[DFT-r2SCAN] strontium niobium oxide SrNbO3 in R-3c, (11-20) surface, 5.7 Å film: avg. NN distance r_NN = 2.035 Å, slab thickness between the outermost nuclei = 4.905 Å, separation of the closest pair of atoms = 1.856 Å
[DFT-PBEsol] EuPd3 intermetallic in Pm-3m, (111) surface, 4.7 Å film: avg. NN distance r_NN = 2.756 Å, slab thickness between the outermost nuclei = 3.089 Å, separation of the closest pair of atoms = 2.694 Å
[DFT-r2SCAN] GeSiCSn in Pmm2, (100) surface, 16.2 Å film: avg. NN distance r_NN = 2.181 Å, slab thickness between the outermost nuclei = 15.63 Å, separation of the closest pair of atoms = 1.871 Å
[DFT-HSE06] Ba2CdAsBi in Cmc21, (100) surface, 7.1 Å film: avg. NN distance r_NN = 2.971 Å, slab thickness between the outermost nuclei = 5.277 Å, separation of the closest pair of atoms = 2.597 Å